Simulation summary

Within r2SCAN+rVV10, hexagonal triberyllium dinitride is found to have an incompressibility of 224 GPa.